First-principles data

## tetragonal hafnium(IV) silicate (space group I41/amd, No. 141), nickel atom occupying a hafnium lattice site, charge -1, spin 3/2, about Cs symmetry, nucleus: O with 1 Si at 1.62 Å, 1 Ni at 2.13 Å and 1 Hf at 2.21 Å, 2.13 Å from the atom with the most spin
r2SCAN on HSE06 geometries results
quadrupole coupling eQVzz/h of ¹⁷O: 3.50 MHz
net spin on the atom (in its Voronoi cell): 0.057 electrons

## alpha-aluminum(III) oxide (space group R-3c, No. 167), magnesium atom occupying an aluminum lattice site paired with copper in an interstitial position, charge +1, spin 1/2, about C1 symmetry, nucleus: O with 3 Al at 1.87 to 2.08 Å, 1 Cu at 1.94 Å and 1 Mg at 2.08 Å, 1.94 Å from the atom with the most spin
r2SCAN on HSE06 geometries results
remark: the sign means little, as η is near 1
quadrupole coupling eQVzz/h of ¹⁷O: -2.37 MHz

## zircon (ZrSiO4), nitrogen atom occupying an oxygen lattice site paired with a phosphorus atom occupying a silicon lattice site, charge -1, spin 1/2, about C1 symmetry, nucleus: O with 1 Si at 1.61 Å and 2 Zr at 2.19 to 2.21 Å, 2.21 Å from the atom with the most spin
HSE06 results
remark: this charge is never the stable one; the sign means little, as η is near 1
quadrupole coupling eQVzz/h of ¹⁷O: -2.71 MHz
field-gradient asymmetry η: 0.93

## α-quartz silicon(IV) oxide (space group P3221, No. 154), hafnium atom occupying a silicon lattice site paired with a nitrogen atom occupying an oxygen lattice site, charge +2, spin 1/2, about C1 symmetry, nucleus: O with 2 Si at 1.58 to 1.64 Å, 2.76 Å from the atom with the most spin
r2SCAN on HSE06 geometries results
quadrupole coupling eQVzz/h of ¹⁷O: -5.13 MHz
net spin on the atom (in its Voronoi cell): 0.024 electrons

## anatase (titanium(IV) oxide), nickel atom occupying a titanium lattice site, charge -2, spin 1, about D2d symmetry, nucleus: O with 2 Ti at 1.86 to 1.87 Å and 1 Ni at 2.09 Å, 2.09 Å from the atom with the most spin, mean of 2 alike
r2SCAN on HSE06 geometries results
quadrupole coupling eQVzz/h of ¹⁷O: 1.40 MHz
net spin on the atom (in its Voronoi cell): 0.053 electrons

## monoclinic hafnium(IV) oxide (space group P21/c, No. 14), niobium atom occupying a hafnium lattice site paired with fluorine in an interstitial position, charge -1, spin 1/2, about C1 symmetry, nucleus: O with 2 Hf at 2.04 to 2.05 Å and 1 Nb at 2.09 Å, 2.09 Å from the atom with the most spin
r2SCAN on HSE06 geometries results
remark: the sign means little, as η is near 1
quadrupole coupling eQVzz/h of ¹⁷O: 1.28 MHz

## hafnium zirconate (space group Pc, No. 7), carbon atom occupying an oxygen lattice site paired with a lanthanum atom occupying a hafnium lattice site, polar orthorhombic phase, Hf and Zr in alternate (001) planes, charge 0, spin 1/2, on the O site with 2 Hf and 2 Zr at a mean 2.19 Å, about C1 symmetry, nucleus: O with 2 Hf at 2.13 to 2.24 Å and 2 Zr at 2.17 to 2.41 Å, 2.55 Å from the atom with the most spin
r2SCAN on HSE06 geometries results
remark: this charge is never the stable one
quadrupole coupling eQVzz/h of ¹⁷O: -1.09 MHz
net spin on the atom (in its Voronoi cell): 0.045 electrons

## monoclinic ZrO2 (space group P21/c), Tc on Zr's site, charge 0, spin 3/2, about C1 symmetry, nucleus: O with 1 Tc at 1.97 Å and 2 Zr at 2.09 to 2.11 Å, 1.97 Å from the atom with the most spin
r2SCAN on HSE06 geometries results
quadrupole coupling eQVzz/h of ¹⁷O: -2.98 MHz
net spin on the atom (in its Voronoi cell): 0.080 electrons

## wurtzite zinc monoxide, sulfur atom occupying an oxygen lattice site paired with a missing zinc atom, charge -1, spin 1/2, about Cs symmetry, nucleus: O with 4 Zn at 1.96 to 1.98 Å, 3.48 Å from the atom with the most spin, mean of 2 alike
r2SCAN on HSE06 geometries results
remark: this charge is never the stable one
quadrupole coupling eQVzz/h of ¹⁷O: -0.51 MHz
net spin on the atom (in its Voronoi cell): 0.015 electrons

## cubic magnesium monoxide (space group Fm-3m, No. 225), rhodium atom occupying a magnesium lattice site, charge +2, spin 1/2, about D4h symmetry, nucleus: O with 1 Rh at 2.04 Å and 5 Mg at 2.13 to 2.22 Å, 2.04 Å from the atom with the most spin, mean of 2 alike
r2SCAN on HSE06 geometries results
quadrupole coupling eQVzz/h of ¹⁷O: -5.91 MHz
net spin on the atom (in its Voronoi cell): -0.012 electrons

## monoclinic gallium sesquioxide, selenium atom occupying an oxygen lattice site, charge +1, spin 1/2, on the O site with 3 Ga at a mean 1.91 Å, about C1 symmetry, nucleus: O with 3 Ga at 1.88 to 2.03 Å, 2.56 Å from the atom with the most spin
r2SCAN on HSE06 geometries results
remark: this charge is never the stable one
quadrupole coupling eQVzz/h of ¹⁷O: 3.70 MHz
net spin on the atom (in its Voronoi cell): 0.221 electrons